Simulation summary

V_O in a-In2O3, 180-atom cell, configuration 4
functional: HISS
remark: a learned potential made the glass; not checked against measurements
long-range migration barrier from the lowest-energy site, charge state +2: 1.66 eV

H interstitial in amorphous In-Sn-Zn-O (In:Sn:Zn = 1:1:1), 150-atom cell, configuration 3
functional: HSE06
remark: a learned potential made the glass; the activation energy is too high, to judge by measurements on In-Ga-Zn oxides
long-range migration barrier from the lowest-energy site, charge state +1: 1.09 eV